First-principles data

Q: What does r²SCAN+rVV10 give for the reaction O-H* + SnBr4 → O-SnBr3* + HBr (first ligand exchange) on hydroxylated rutile-SnO2(110) carrying 4.7 terminal OH nm⁻² and 4.7 bridging OH nm⁻² (surface cell area 1.29 nm²) (remark: sensitive to the slab's thickness)?
A: The Bader charge of reacting H (TS) is 0.26 e, the Bader charge of reacting Sn (TS) is 1.95 e and the Bader charge of reacting Br (TS) is -0.26 e.